Sr5Ag2Zn (Fmmm), yttrium substitutional on strontium (YSr) (9-fold site), 1 out of 20; optB88-vdW; DOS within ~0.4 eV of EF: 0.861 states/eV per atom